bare 4H-SiC(11-20), recoil ejection of Si from the surface, kick along the outward normal to the Si atom, which has 3 Si-C bonds to the surface and lies 0.23 Å below the highest atom, 1.07 nm² cell at 0 K by r2SCAN molecular dynamics (remark: not checked against measurements) => outward kinetic energy left to the Si once it has escaped (estimated after a recoil of 14 eV) 0.67 eV, outward kinetic energy left to the Si once it has escaped (estimated after a recoil of 15.64 eV) 2.54 eV